With rev-vdW-DF2, we obtain for the transition state for diffusion of N into the Al-terminated γ-TiAl(110) surface (indices of the four-atom cell, the most weakly bound atom of an adsorbed layer of 4.4 N atoms/nm² (3 per cell), with the others left on the surface, between its most stable site on the surface and that up to 2.15 Å deep) a lower of the two N vibrational frequencies perpendicular to the path (host atoms fixed) of 380 1/cm and a frequency ν of the stiffer of the two N vibrations perpendicular to the diffusion path, host held fixed of 648 1/cm.
Calculations on TiSi$_{2}$(131) (C54 structure) with mixed Si/Ti termination and subsurface interstitial N (axes a < b < c, the most weakly bound atom of an adsorbed layer of 9.5 N atoms/nm² (7 per cell), with the others left on the surface, most stable site up to 2.15 Å deep) with rev-vdW-DF2 (remark: the layer reconstructs the surface, and other reconstructions may be lower) yield a smallest of the three nitrogen vibration frequencies in the rigid-lattice approximation of 437 1/cm, a vibrational wavenumber of N in the frozen host (intermediate mode of three) of 525 1/cm and a wavenumber ν̃ of the highest of three localised nitrogen vibrations in a static lattice of 695 1/cm.